Calculated properties

tetragonal AgZnSbO4 in I-4, on the lattice of AgZnAsO4
functional: PBEsol
density of states within about 0.2 eV of the Fermi level: 0.223 states/eV per atom

triclinic C18H14O2Se2 in P-1, at 4 GPa
functional: rVV10
remark: without LO-TO splitting
top optical phonon: 3140 cm-1

Zn4P6N12S in I-43m, -3% uniaxial strain along [111]
functional: HSE06
theoretical smallest direct gap: 5.950 eV

rhombohedral FeInF6 in R-3m
functional: SevenNet-l3i5 (machine-learned potential)
remark: not the ground state; without LO-TO splitting
top optical phonon: 587 cm-1

monoclinic Mg2Mn2S3Te in Cm, spins up-up-down
functional: LDA+U
largest spin moment on one atom: 4.251 μB
energy relative to the parallel start: -67.56 meV per Mn atom

tetragonal mercurous fluoride in I4/mmm, at 1 GPa
functional: GW (G0W0@r2SCAN)
theoretical band gap: 3.31 eV

SrLuF5 in C2/c
functional: HSE06
theoretical band gap: 9.28 eV

SnGeSeTe in R3m, +3% uniaxial strain along [0001]
functional: HSE06
theoretical smallest direct gap: 0.634 eV